First-principles data

PBE+D3(BJ) gives neutral Se_In in trigonal ordered In0.25Ga0.75Se0.75S0.25 (space group P3m1) (calculated in a cell of 32 atoms) a mean outward shift of the defect site's first shell of neighbours of 0.116 Å and a largest shift of a host atom of 0.981 Å.

PBEsol gives Cs2PbGeI2Br4 (space group I4/mmm) a calculated band gap of 0.7 eV.